DFT results

Crystal & Space group & Functional & Energy separation between the two highest valence bands [eV] \\
\hline
Rb$_{3}$As$_{2}$Cl$_{9}$ & P$\bar{3}$m1 & r²SCAN+rVV10 & 1.31 \\
Hf(SeO$_{3}$)$_{2}$ (hafnium(IV) selenite) & R3 & r²SCAN+rVV10 & 0.88 \\
TbTlSe$_{2}$ & R$\bar{3}$m & r²SCAN+rVV10 & 1.01 \\
RhSF & P21/c & DFT (r2SCAN) & 0.00 \\
CeClF3 & C2/m & DFT (r2SCAN) & 0.21 \\
K2Cd2Si2O7 & P-31m & DFT (r2SCAN) & 0.28 \\
TiSnB$_{2}$O$_{6}$ & R$\bar{3}$ & DFT (r2SCAN) & 1.38 \\
CdNa$_{3}$Cs$_{3}$Br$_{8}$ & R$\bar{3}$m & r²SCAN+rVV10 & 0.00 \\
Cd3(SeO3)2(SeO4) & P21 & DFT (r2SCAN) & 0.00 \\
RbCdN$_{3}$O$_{6}$ & R3 & DFT (r2SCAN) & 0.00 \\
C5H6Br2N2O2 & Pnma & r²SCAN+rVV10 & 0.00 \\
cotunnite-type barium chlorobromide & - & r²SCAN+rVV10 & 0.02 \\